DFT results

the reaction BHOC(CH3)(CHC(CH3)(O))* → BOC(CH3)(CHC(CH3)(O))* + H* on Rh(100) by harmonic transition-state theory on optB88-vdW//rev-vdW-DF2 (remark: the same calculation in rev-vdW-DF2 missed its lab check on barriers; a bond is so stretched that an adsorbate may be little more than its pieces) -> log10 of the rate constant of the forward reaction in s⁻¹ at 200 °C 13.0, log10 of the rate constant of the forward reaction in s⁻¹ at 300 °C 13.1, log10 of the rate constant of the forward reaction in s⁻¹ at 400 °C 13.1
ZrSiO$_{4}$ (I4$_{1}$/amd, #141), interstitial As diffusion, path: the lowest for long-range travel along one line, charge +3 by PBEsol (remark: a rival form or path lies close; not checked against measurements) -> migration volume ΔV$_{m}$ = ∂E$_{m}$/∂P -0.8 Å³, slope of migration energy vs. tensile biaxial strain in the (001) plane 35 meV/%, change in migration barrier per unit tensile strain, uniaxial stress along [100] 16 meV/%